Simulation summary

* RbAgZrSe2S in P21/m, no. 11: r2SCAN+rVV10 mean Bader basin volume (Rb) 27.0 Å³, mean Bader basin volume (Ag) 19.4 Å³, mean Bader basin volume (Zr) 13.1 Å³, mean Bader basin volume (Se) 33.1 Å³, mean Bader basin volume (S) 27.8 Å³
* NiB2O4 in I-42d, no. 122: r2SCAN+U mean Bader basin volume (Ni) 12.0 Å³, mean Bader basin volume (B) 1.1 Å³, mean Bader basin volume (O) 12.1 Å³